Formula  Symmetry  System  Theory  Result
CuAl2  I4/mcm  unsupported (101) film with a thickness of 0.37 nm, made, 6-atomic-layer slab, Al-terminated on both sides, unrelaxed spacing of 0.34 Å to the subsurface Cu layer, T = 300 K, transport along [1-1-1], projected onto atomic spheres  r2SCAN  proportion of the total ballistic conductance G_bal in atomic plane 1 from the top (a plane of aluminum) 12.1 %; proportion of the total ballistic conductance G_bal in atomic plane 2 from the top (a plane of copper) 24.3 %; proportion of the total ballistic conductance G_bal in atomic plane 3 from the top (a plane of aluminum) 13.6 %
CoSi2  Fm-3m  free-standing 1.24 nm thick (100) film, 9 atomic layers, both faces Si-terminated, with 7.1 F atoms/nm² adsorbed in an ordered layer on the top face, 300 K, current along [011], by projection on atomic spheres  r2SCAN  proportion of the total ballistic conductance G_bal in atomic plane 6 from the top (a plane of cobalt) 15.5 %; proportion of the total ballistic conductance G_bal in atomic plane 7 from the top (a plane of silicon) 4.0 %; proportion of the total ballistic conductance G_bal in atomic plane 8 from the top (a plane of cobalt) 21.0 %; proportion of the total ballistic conductance G_bal in atomic plane 9 from the top (a plane of silicon) 10.6 %